Simulation summary

r2SCAN+rVV10 predicts that trimethylgallium adsorbed on a full inhibitor layer of aniline (bound by aniline + OH* → C6H6N* + H2O; 4.2 per nm²), less one molecule per cell, on OH-terminated amorphous HfO$_{2}$ (6.7 OH nm⁻²) (lateral cell area: 1.19 nm²) (remark: one patch of a glass that a learned potential made) has a shortest distance from the molecule's Ga to an inhibitor's H of 2.66 Å, a height of the precursor's Ga above the undisturbed layer's top heavy atom of -1.2 Å and a net Bader charge of the adsorbed molecule of -0.01 e. transition-state theory on optB88-vdW//r2SCAN+rVV10 gives the reaction [C6H5S]* + Ru(tmm)(CO)3 → [C6H5S]Ru(tmm)(CO)2* + CO (Ru(tmm)(CO)3 = tricarbonyl(trimethylenemethane)ruthenium) at a full inhibitor layer of benzenethiol (bound by PhSH → C6H5S* + ½ H2; 5.4 per nm²), less one molecule per cell, on bare Cu(111) surface (surface cell area 1.48 nm², p = 10 Pa) (remark: not checked against measurements; a lower path may exist; from a constrained structure, not a true saddle; the final products' energy is unknown; with estimated vibrations) a log10 of the net rate per site in s⁻¹, ignoring competing reactions (150 °C) of -51.9, a log10 of the net rate per site in s⁻¹, ignoring competing reactions (250 °C) of -42.2 and a log10 of the net rate per site in s⁻¹, ignoring competing reactions (350 °C) of -35.6. r2SCAN+rVV10 gives the reaction WOCl4 → WOCl3* + Cl* at a full inhibitor layer of butanethiol (bound by BuSH → C4H9S* + ½ H2; 6.1 per nm²) on bare W(110) surface (lateral cell area: 1.48 nm²) (remark: not checked against measurements; the inhibitors move aside, over an unknown barrier) a reaction energy (from the separated reactants to the adsorbed products) of -0.52 eV. transition-state theory on optB88-vdW//r2SCAN+rVV10 gives the reaction [C4H3S]* + Mo(CO)6 → [C4H3S]Mo(CO)5* + CO at a full inhibitor layer of thiophene (bound by thiophene → C4H3S* + ½ H2; 3.9 per nm²), less one molecule per cell, on bare TiN(100) slab (surface cell area 1.78 nm², p = 10 Pa) (remark: not checked against measurements; from a constrained structure, not a true saddle; with estimated vibrations) a log10 of the net rate per site in s⁻¹, ignoring competing reactions (150 °C) of -10.6, a log10 of the net rate per site in s⁻¹, ignoring competing reactions (250 °C) of -9.0 and a log10 of the net rate per site in s⁻¹, ignoring competing reactions (350 °C) of -7.8. rev-vdW-DF2//r2SCAN+rVV10 gives the reaction O-[C5H10F3Si]* + Ru(EtCp)2 → O-Ru(EtCp)* + [C5H10F3Si]EtCp (Ru(EtCp)2 = bis(ethylcyclopentadienyl)ruthenium) at a full inhibitor layer of (dimethylamino)dimethyl(3,3,3-trifluoropropyl)silane (bound by SiMe2(C2H4CF3)(NMe2) + H* → SiC5H10F3* + C2H7N; 2.1 per nm²) on OH-terminated amorphous SiO$_{2}$ (4.1 OH nm⁻²) (lateral cell area: 1.45 nm²) (remark: not checked against measurements; one patch of a glass that a learned potential made; the slab has a lower form) a reaction energy (from the separated reactants to the adsorbed products) of 2.50 eV and a reaction energy (from the separated reactants to the separated products) of 3.61 eV. transition-state theory on rev-vdW-DF2//r2SCAN+rVV10 predicts that bis(ethylcyclopentadienyl)ruthenium adsorbed on a full inhibitor layer of (diethylamino)trimethylsilane (bound by SiMe3(NEt2) → SiC7H18N* + ½ H2; 1.9 per nm²), less one molecule per cell, on bare Ru(0001) surface (surface cell area 1.57 nm², p = 10 Pa) (remark: not checked against measurements; the inhibitors move aside, over an unknown barrier; with estimated vibrations) has a log10 of the equilibrium fractional coverage by the intact molecule, ignoring reactions (250 °C) of 0.0.